ordered PtGe0.5Si0.5 (P21/m, monoclinic) was studied in optB86b-vdW, where its near-Fermi-level density of states (DOS, window half-width ≈ 0.2 eV) equals 0.256 states/eV per atom.